First-principles data

- MgZnO2 (Pmc21) with Ga on 12.5% of the Mg sites (2.6×10²¹ cm⁻³), ordered alloy, periodic array of neutral dopants, at the undoped r2SCAN lattice, no spin-orbit coupling: HSE06 on r2SCAN geometries (remark: this method missed its lab check) Fermi level relative to the valence band maximum 5.067 eV, optical band gap widening 1.251 eV, electron Drude effective mass 0.552 m_e, unscreened plasma frequency 2.57 eV
- AlP (F-43m) with Se on 3.12% of the P sites (7.6×10²⁰ cm⁻³), periodic array of neutral dopants, at the undoped r2SCAN lattice, no spin-orbit coupling: HSE06 on r2SCAN geometries (remark: this method missed its lab check) Fermi level relative to the valence band maximum 2.617 eV, electron Drude effective mass 0.398 m_e, unscreened plasma frequency 1.62 eV
- Nb-doped MgZnO2 (Pmc2₁), 6.25% Nb_Mg, 1.3×10²¹ cm⁻³, atomically ordered alloy, neutral dopants on a regular lattice, r2SCAN cell of the dopant-free crystal, SOC off: LAK on r2SCAN geometries (remark: the same calculation in HSE06 missed its lab check) Fermi level relative to the valence band maximum 3.922 eV, optical band gap widening 1.075 eV, electron Drude effective mass 0.515 m_e, unscreened plasma frequency 1.88 eV
- AlP (F-43m) with Se on 1.56% of the P sites (3.8×10²⁰ cm⁻³), periodic array of neutral dopants, at the undoped r2SCAN lattice, no spin-orbit coupling: HSE06 on r2SCAN geometries (remark: this method missed its lab check) Fermi level relative to the valence band maximum 2.496 eV, electron Drude effective mass 0.369 m_e, unscreened plasma frequency 1.19 eV
- CdTe (F-43m) with I on 1.56% of the Te sites (2.3×10²⁰ cm⁻³), periodic array of neutral dopants, at the undoped r2SCAN+rVV10 lattice, no spin-orbit coupling: r2SCAN (remark: the same calculation in HSE06 missed its lab check) Fermi level relative to the valence band maximum 1.970 eV, optical band gap widening 0.834 eV, electron Drude effective mass 0.277 m_e, unscreened plasma frequency 1.06 eV
- S-doped AlAs (F-43m, 6.25% of As sites substituted, 1.4×10²¹ cm⁻³), neutral dopants in a periodic supercell, undoped r2SCAN lattice parameters, without SOC: HSE06 on r2SCAN geometries (remark: this method missed its lab check) Fermi level relative to the valence band maximum 2.590 eV, electron Drude effective mass 0.418 m_e, unscreened plasma frequency 2.12 eV
- R3m InGaZnO4 with B substituted for 6.25% of the Zn atoms (7.7×10²⁰ cm⁻³), crystalline, Ga and Zn in distinct layers, ordered neutral dopants, lattice constants fixed at pristine r2SCAN values, dopant site symmetry m, SOC neglected: r2SCAN (remark: the same calculation in HSE06 missed its lab check; another form is close in energy, and other methods may prefer it) Fermi level relative to the valence band maximum 2.723 eV, optical band gap widening 0.983 eV, electron Drude effective mass 0.395 m_e, unscreened plasma frequency 1.64 eV
- GaP:Si (F-43m, N_Si = 7.7×10²⁰ cm⁻³, 3.12% of Ga sites), neutral dopants in a periodic supercell, undoped r2SCAN lattice parameters, without SOC: TASK on r2SCAN geometries (remark: the same calculation in HSE06 missed its lab check; the sampled k-points may miss some valleys) Fermi level relative to the valence band maximum 2.505 eV, electron Drude effective mass 0.426 m_e, unscreened plasma frequency 1.58 eV